Computed values

Q: What does a collision-limit estimate on PBE0-D3(BJ) give for the gas-phase reaction BH2(OiPr) → BH2 + OiPr (remark: not checked against measurements)?
A: The log10 of the upper-bound first-order rate constant (s⁻¹) in the high-pressure limit at 200 °C is -44.5, the log10 of the upper-bound first-order rate constant (s⁻¹) in the high-pressure limit at 300 °C is -33.4 and the log10 of the upper-bound first-order rate constant (s⁻¹) in the high-pressure limit at 400 °C is -25.6.

Task: estimate the r²SCAN with HSE06 band edges result for Sn on Ca's site in CaF2 [Fm-3m] (remark: an unsure finite-size correction; the host's gap may be too narrow).
Answer: triple acceptor level (2−/3−) above E$_{v}$ 8.39 eV, triple acceptor level (2−/3−) below E$_{c}$ 1.06 eV, transition level (3−/4−) above E$_{v}$ 9.06 eV and transition level (3−/4−) below E$_{c}$ 0.38 eV

Task: estimate the HSE06 on r²SCAN geometries result for an In atom (bonded to 5 O; 2.99 Å from the defect) at interstitial H (charge -1; as a hydroxyl; nearest metals In at 2.3 Å, In at 2.6 Å, In at 2.7 Å, In at 2.8 Å and In at 3.0 Å) in In$_{2}$O$_{3}$ in the amorphous phase (remark: such values missed their lab check, which had only other elements; a learned potential made the glass; it may ionize in a larger cell; metals trap two of the electrons, and in HSE06 such forms are almost never as stable as charge +1; includes a lasting rearrangement of the glass).
Answer: ¹¹⁵In quadrupolar coupling constant C_Q 198 MHz

Q: What does r²SCAN+SOC give for LaAuSn [P63mc] (r2SCAN structure) (remark: its Fermi surface is small, so slight doping could change this greatly)?
A: The a-axis ρ₀λ figure of merit in the constant-mean-free-path approximation is 232 ×10⁻¹⁶ Ω m², the (ρ₀λ)_c, constant mean free path is 415 ×10⁻¹⁶ Ω m² and the resistivity-mean free path product ρλ in the constant-λ approximation (from the orientationally averaged conductivity) is 272 ×10⁻¹⁶ Ω m².

Q: What does r²SCAN give for Ta [No. 229] ((123)[11-1] shear loading, all other σ$_{ij}$ = 0)?
A: The length of the most stretched Ta–Ta bond at 10.5% shear strain is 3.427 Å, the length of the most stretched Ta–Ta bond at 11.4% shear strain is 3.437 Å, the length of the most stretched Ta–Ta bond at 12.2% shear strain is 3.449 Å, the length of the most stretched Ta–Ta bond at 14% shear strain is 3.474 Å, the length of the most stretched Ta–Ta bond at 17.5% shear strain is 3.528 Å and the length of the most stretched Ta–Ta bond at 21% shear strain is 3.584 Å.

Q: What does ωB97X-D3(BJ) give for gaseous AlF(NH2)2⁺ (doublet, cation of: diamidofluoroaluminium)?
A: The d(Al–F) is 1.622 Å, the distance from the Al centre to the nearest ligand N atom is 1.727 Å, the longest centre–ligand distance r$_{max}$(Al–N) is 1.935 Å, the F-Al-N bond angle (min.) is 108 °, the largest F–Al–N bond angle is 141 ° and the ∠N–Al–N is 112 °.

Task: estimate the ωB97M-V/SMD//B3LYP-D4 result for H$_{3}$PO$_{4}$-assisted hydrolysis of the Si–N bond in the silicon nitride cluster model Si(NHSiH$_{3}$)$_{2}$F-NHSiH$_{3}$ in aqueous solution (with 3 extra explicit water molecules and 1 M etchant, via an associative route) (remark: this method missed its lab check).
Answer: electronic energy of the fourth transition state relative to the separated reactants (Si-O forms) -52.8 kJ/mol, electronic energy of INT4 (adduct) relative to the separated reactants -87.6 kJ/mol, electronic energy of the fifth transition state relative to the separated reactants (H transfer) -76.8 kJ/mol, electronic energy of the fifth intermediate (adduct) relative to the separated reactants -98.5 kJ/mol, electronic energy of the sixth transition state relative to the separated reactants (Si-O breaks and H transfer) -48.4 kJ/mol and electronic energy of the sixth intermediate relative to the separated reactants (adduct) -71.6 kJ/mol

Task: estimate the PBE0-D3(BJ)/SMD//B3LYP-D4 result for Ge–O bond cleavage in Ge(OH)$_{2}$F-OSiH$_{3}$, a cluster model of oxidized SiGe, via acidic hydrolysis with H$_{3}$O⁺ in aqueous solution (with 3 extra explicit water molecules and 1 M etchant, via an associative route) (remark: this method missed its lab check; probably too high, as the hydronium must stay beside the bond).
Answer: maximum Gibbs energy rise from the reactants or any minimum to a later transition state at 25 °C 51.3 kJ/mol and lg(k/s⁻¹) per bond from Eyring theory at 25 °C and c(etchant) = 1 mol/L 3.8

Q: What does r²SCAN+rVV10 give for the reaction Si-H + NH3 → Si-NH2 + H2 of one molecule with one Si-H bond in hydrogenated amorphous silicon nitride (a-SiN:H, 20 at.% H, Si$_{44}$N$_{62}$H$_{26}$ supercell) (at one 1.49 Å bond picked for a low product, with the attacked Si bonded to 1 H and 3 N, and the leaving H to 1 Si, in the product) (remark: the glass is a bond-switching model; other bonds change too)?
A: The d(Si–N) between the attacked atom and the N from the molecule is 1.81 Å.

Task: estimate the RPBE on rescaled r²SCAN geometries result for decohesion at a (111) layer of zirconium atoms substituting for copper in Cu [No. 225] (Zr coverage 4.52 atoms nm⁻² or 1 per 4 primitive 1×1 cells, no net cell charge, cleavage through a 2.06 Å interlayer gap) (remark: not checked against measurements).
Answer: Griffith work of fracture after relaxation (both fracture surfaces together) 1.972 J/m²

Q: What does PBEsol on rescaled r²SCAN geometries give for a suspended 0.42 nm diameter [100]-oriented nanowire of titanium silicide TiSi [No. 62] (wire stoichiometry Ti$_{3}$Si$_{3}$, 6 atoms in the 1D unit cell) (remark: not checked against measurements; partly reconstructed from the ideal cut)?
A: The energy ΔE above the bulk crystalline phase (T = 0 K) is 2.231 eV/atom and the excess energy per unit nominal surface area at 0 K is 2.55 J/m².

Q: What does PBEsol give for CrB-type CaSi [No. 63] (remark: not checked against measurements)?
A: The A$_{FS}$ (sum of spin-up and spin-down) is 12.5 Å⁻², the average Fermi velocity is 4.49 ×10⁵ m/s and the Fermi-level DOS per atom is 0.463 states/(eV atom).

Task: estimate the transition-state theory on rev-vdW-DF2//r²SCAN+rVV10 result for the reaction RuCp2 → C10H9Ru* + H* (by C-H scission, on the surface's metal atoms; RuCp2 = bis(cyclopentadienyl)ruthenium) at a full inhibitor layer of aniline (bound by aniline → C6H6N* + ½ H2; 4.5 per nm²) on TiN(100) (clean surface) (1.78 nm² surface unit cell, gas-phase pressure of 10 Pa) (remark: not checked against measurements; from a constrained structure, not a true saddle; its electronic state is in doubt; the final products' energy is unknown; with estimated vibrations).
Answer: log₁₀ of the net reaction rate per surface site (s⁻¹) at 150 °C, side reactions ignored -39.4, log₁₀ of the net reaction rate per surface site (s⁻¹) at 250 °C, side reactions ignored -31.8 and log₁₀ of the net reaction rate per surface site (s⁻¹) at 350 °C, side reactions ignored -26.6

Q: What does HSE06 give for interstitial N in C [Fd-3m] (charge 0, spin 1/2, about C2v symmetry, nucleus: C with 1 N at 1.27 Å and 2 C at 1.42 Å, with the most spin)?
A: The ¹³C hyperfine A-tensor eigenvalue closest to zero is 7.96 MHz, the intermediate-magnitude principal value of the ¹³C hyperfine tensor is 8.69 MHz, the largest-magnitude principal value of the ¹³C hyperfine tensor is 258 MHz and the core polarisation term of the ¹³C isotropic HFCC is -99.1 MHz.

Task: estimate the scalar-relativistic ωB97M-V result for the He + O system (two neutral atoms in free space) (lowest-energy state found, with respect to the isolated atoms) (remark: not checked against measurements).
Answer: interatomic potential at 0.05 Å 3431.4 eV, interatomic potential at 0.07 Å 2214.7 eV, interatomic potential at 0.1 Å 1351.2 eV, interatomic potential at 0.125 Å 970.4 eV, interatomic potential at 0.15 Å 726.4 eV and interatomic potential at 0.2 Å 436.1 eV

Q: What does r²SCAN give for tantalum at the tungsten position in tungsten nitride W$_{2}$N [No. 141]?
A: The QTAIM atomic charge q(Ta) is 1.36 e, the atomic magnetic moment of tantalum is 0.0 μ_B, the relaxation volume ΔV$_{rel}$ is 1.7 Å^3 and the shortest tantalum-nitrogen distance is 2.14 Å.

Task: estimate the RPBE on r²SCAN geometries result for Zn_Rh at the ISF on the (111) plane in Rh [No. 225] (remark: not checked against measurements).
Answer: E$_{seg}$ at the site nearest the fault plane, negative for binding -0.138 eV

Task: estimate the HSE06 on r²SCAN geometries result for a Zn atom (bonded to 4 O; 3.10 Å from the defect) at interstitial H (charge -1; as H on metal; nearest metals In at 1.8 Å, Zn at 2.0 Å, In at 2.8 Å, In at 2.9 Å and Ga at 2.9 Å) in amorphous mixed oxide of indium, gallium and zinc in the atomic proportions 2:1:1 (remark: such values missed their lab check; a learned potential made the glass; usually not the lowest form at this charge).
Answer: nuclear quadrupole coupling constant C_Q of ⁶⁷Zn 15.0 MHz

Q: What does r²SCAN give for an O atom (bonded to 1 Ga and 3 Zn; 2.55 Å from the defect) at interstitial H (charge +1; as a hydroxyl; nearest metals Zn at 2.4 Å, Zn at 2.6 Å, Zn at 2.6 Å, Zn at 2.6 Å and Zn at 2.7 Å) in amorphous Ga-Zn oxide (Ga:Zn = 1:5) (remark: such values missed their lab check; a learned potential made the glass)?
A: The oxygen-17 quadrupolar coupling C_Q is -3.08 MHz and the quadrupolar asymmetry parameter η$_{Q}$ is 0.45.

Task: estimate the B2GP-PLYP-D3(BJ)//ωB97X-D3(BJ) result for gas-phase CF$_{3}$⁺ formation via e⁻ + Si(CF$_{3}$)F → SiF + CF$_{3}$⁺ + 2e⁻ (remark: not checked against measurements).
Answer: thermodynamic threshold energy at 0 K 11.99 eV

Task: estimate the RPBE//rev-vdW-DF2 result for SiF$_{2}$ adspecies on the Si termination of tetragonal MoSi$_{2}$(112) (remark: the same calculation in rev-vdW-DF2 missed its lab check).
Answer: E$_{ads}$ (negative if bound) -1.33 eV and formation energy E$_{f}$ with respect to gaseous HF, SiH$_{4}$ and H$_{2}$ -2.22 eV

Task: estimate the PBE0-D3(BJ)//ωB97X-D3(BJ) result for the gas-phase dissociative ionization e⁻ + SiI(NMe2)2 → SiI(NMe2) + NMe2⁺ + 2 e⁻ (remark: not checked against measurements; a ground state's spin is unsure; the ion is taken intact, though it has a lower isomer).
Answer: thermodynamic threshold energy at 0 K 10.74 eV

Q: What does scalar-relativistic MP2 give for the Sc + Cu system (two neutral atoms in free space) (lowest-energy state found, with respect to the isolated atoms) (remark: not checked against measurements; less sure, as one determinant describes the pair poorly)?
A: The interatomic potential at 1.5 Å is 6.525 eV.

Task: estimate the ωB97X-D3(BJ) result for gaseous LaCl2(NHMe) (name: dichloro(methylamido)lanthanum).
Answer: Hirshfeld partial charge on lanthanum 0.96 e, Hirshfeld (stockholder) charge of each Cl atom -0.36 e and Hirshfeld charge on the methylamido ligand -0.23 e

Task: estimate the HSE06 result for yttrium at the silicon position in beta-Si$_{3}$N$_{4}$ (charge 0, spin 1/2, about Cs symmetry, nucleus: Si with 4 N at 1.71 to 1.75 Å, 1.73 Å from the atom with the most spin) (remark: the isotropic part lacks core polarization).
Answer: smallest-magnitude principal value of the ²⁹Si hyperfine tensor 25.8 MHz, middle principal silicon-29 HFC value by magnitude 26.6 MHz and largest-magnitude principal value of the ²⁹Si hyperfine tensor 26.6 MHz

Q: What does r²SCAN-D4//ωB97X-D3(BJ) give for gas-phase ligand exchange between PtF$_{6}$ and Si$_{2}$H$_{6}$ to form PtHF$_{5}$ and SiH$_{3}$SiH$_{2}$F (remark: not checked against measurements; a species has a lower, rearranged form; strong spin-orbit coupling is left out)?
A: The ΔH$_{r}$(T = 298 K) is -189.0 kJ/mol.

Q: What does LAK on r²SCAN geometries give for an H atom (neighbours Zn at 1.64 Å (which has 3 O), Zn at 1.73 Å (3 O); nearest O at 2.65 and 2.77 Å) at an O vacancy holding one H (charge 0; as H on metal; the missing O was bonded to 1 In and 3 Zn; nearest metals Zn at 2.0 Å, Zn at 2.2 Å, Zn at 2.3 Å, In at 2.4 Å and Zn at 2.7 Å) in In-Zn-O in the amorphous phase (In:Zn at. ratio 1:2) (remark: not checked against measurements; a learned potential made the glass; it may ionize in a larger cell; this form is never the stable one in HSE06)?
A: The ¹H isotropic hyperfine coupling constant is 27.4 MHz, the smallest-magnitude principal value of the ¹H hyperfine tensor is 23.9 MHz, the principal value of A(¹H) with the second-largest magnitude is 24.3 MHz and the ¹H HFCC (largest-magnitude principal component) is 33.8 MHz.

Q: What does r²SCAN+rVV10 give for TiBr$_{4}$ adsorbed on the bare (110) facet of W (coverage 0.88 per nm², reacted: split into TiBr2 (on W) and 2 × Br (on W), 2 Br-Ti bonds opened) (remark: this method missed its lab check; other products may be lower)?
A: The reactive chemisorption energy, gas-phase reference (negative = exothermic) is -4.73 eV.

Task: estimate the CCSD(T)//ωB97X-D3(BJ) result for the Au(N$_{2}$) + Cl⁻ channel of DEA to gaseous AuCl(N$_{2}$) (remark: not checked against measurements; a ligand is only loosely held, with no true bond).
Answer: thermodynamic threshold energy at 0 K 0.52 eV

Q: What does RPBE//r²SCAN+rVV10 give for the etch step *MoBr + *Br → MoBr2(g) (the Mo is an adatom, and takes Br from the terrace) on Br-covered Mo(110) (0.9 Br atoms per nm² on the terrace) (in-plane supercell area: 1.12 nm2) (remark: not checked against measurements; the open-shell product is less sure)?
A: The desorption energy of the gaseous product from its lowest adsorbed form found is 4.42 eV.

Q: What does LAK on r²SCAN geometries give for an O atom (bonded to 3 In and 1 Zn at 2.05 to 2.15 Å) in amorphous phase of InGaZnO$_{4}$ (3 K/ps quench) (quenched structure 8, no defects) (remark: such values missed their lab check; a learned potential made the glass)?
A: The oxygen-17 quadrupolar coupling C_Q is -2.58 MHz.

Q: What does PBEsol ΔSCF on r²SCAN+rVV10 geometries give for a Cl atom (bonded to Mo, and to Ir of the surface; Cl-Mo 2.41 Å, Cl-surface Ir 2.39 Å; one of 2 alike) of intact adsorbed MoCl5 on adsorbate-free Ir (111) facet (surface concentration Γ = 0.98 nm⁻²) (remark: its lab check passed, but had no case like this; may be in another magnetic state)?
A: The binding energy of the Cl 2p3/2 photoemission line (zero at the Fermi level, calibrated using one measured line) is 198.44 eV.